Calculated properties

compound & symmetry & case & method & result \\
\hline
ZnAl & P4/mmm, No. 123 & Cd dopant on a Zn site (Cd_{Zn}), substitution level 1/16 & vdW-DF-C09 & DOS near E_F (about ±0.4 eV) 0.328 states/eV per atom \\
Zr7CrN8 & R-3m & neutral Cr-on-Zr antisite (site 1 of 4), 48-atom cell & DFT-PBEsol & DOS near E_F (about ±0.4 eV) 0.328 states/eV per atom; spin polarization near the Fermi level -8.45 %; net spin magnetisation per cell 8.114 Bohr magnetons; largest atomic spin magnetic moment 2.073 Bohr magnetons \\
Zr4Nb2C3N3 & C2/m & Hf substituting for Zr, 1 in 12 & DFT-PBEsol & DOS near E_F (about ±0.4 eV) 0.265 states/eV per atom \\
BaYB12 & P4/mmm, No. 123 & - & r²SCAN+rVV10+SOC & DOS near E_F (about ±0.4 eV) 0.067 states/eV per atom \\